Compound & experiment & Method & E$_{form}$ [eV per atom] \\
\hline
lime (CaO) & formation enthalpy -635.09 kJ/mol & r²SCAN & -3.22 \\